Computed values

PBE predicts that tetragonal Sc2AgCuCl8 in P-4 (ε_biax = +1.5% in the (110) plane) has a conduction-band effective mass of 1.21 m0. PBEsol predicts that tetragonal ordered Ba3Si0.5Ge0.5O5 in I-42m (under biaxial strain of +1% in the (110) plane, other dimensions fixed) has a conduction-band effective mass of 0.47 m0. PBEsol gives trigonal ZrSiC2 in P3m1 (ε_biax = -0.8% in the (0001) plane) a conduction-band effective mass of 0.66 m0. PBE+D3(BJ) predicts that trigonal Mg3H4O5 in P-3m1 ([1-100] axis strained uniaxially by +1.6%) has a conduction-band effective mass of 0.42 m0. rev-vdW-DF2 gives trigonal Sc2GeSb2Se7 in P-3m1 (ε_biax = +0.75% in the (0001) plane) a conduction-band effective mass of 0.28 m0. PBE predicts that a 2D sheet of ordered Zn0.5Hg0.5Br2 (+2.4% in-plane biaxial strain) has a conduction-band effective mass of 0.40 m0. PBE+D3 predicts that orthorhombic Al5NP4 in Imm2 (+1.6% uniaxial deformation along [010], cell otherwise fixed) has a conduction-band effective mass of 0.44 m0. GFN1-xTB (tight binding) predicts that WSSe in P3m1 (+2.4% biaxial strain in the (0001) plane) has a conduction-band effective mass of 0.62 m0. PBEsol gives monoclinic ZnCd2WN4 in Pc (ε_biax = -1.5% in the (001) plane) a conduction-band effective mass of 0.77 m0. PBE predicts that orthorhombic Cd3ZnPbSeTe4 in C222 (remark: doubtful: the gap is so narrow that the bands may be inverted) has a conduction-band effective mass of 0.21 m0. r2SCAN+rVV10 predicts that orthorhombic ordered HfSn0.5Ge0.5O4 in Immm (ε_biax = -1.6% in the (001) plane) has a conduction-band effective mass of 0.39 m0. GLLB-SC predicts that tetragonal ordered Ga0.25In0.25Al0.5N in P4/mmm (pressurized to 8 GPa) has a conduction-band effective mass of 0.30 m0. PBE gives orthorhombic Y2Sc3Al2N7 in Imm2 (remark: doubtful) a conduction-band effective mass of 0.31 m0. SCAN gives monoclinic ordered SnS1.25Se0.75 in Cm a conduction-band effective mass of 0.37 m0. PBEsol gives monoclinic ordered Zn0.5Cd0.5In2Se4 in C2 a conduction-band effective mass of 0.09 m0. PW91 predicts that trigonal ordered Sn0.2Si0.8C in P3m1 has a conduction-band effective mass of 0.33 m0. rSCAN gives monoclinic ordered In0.25Ga0.5Al0.25P in Pm a conduction-band effective mass of 0.32 m0. LDA gives trigonal GeBi2Sb2S7 in P3m1 a conduction-band effective mass of 0.20 m0. GLLB-SC gives MgGeO2 in P4mm a conduction-band effective mass of 0.55 m0. PBE predicts that orthorhombic ordered Hf0.75Ti0.25O2 in C222 (ε_biax = +2% in the (001) plane) (remark: doubtful) has a conduction-band effective mass of 1.09 m0. PBE predicts that orthorhombic Sn2SbVO6 in Amm2 (remark: doubtful) has a conduction-band effective mass of 0.76 m0. LDA gives hexagonal SnSi2C3 in P63mc a conduction-band effective mass of 0.66 m0. PBEsol gives Ga2AlPAs2 in Cm a conduction-band effective mass of 0.09 m0. GLLB-SC gives rhombohedral SrMgSe2 in R-3m a conduction-band effective mass of 0.42 m0.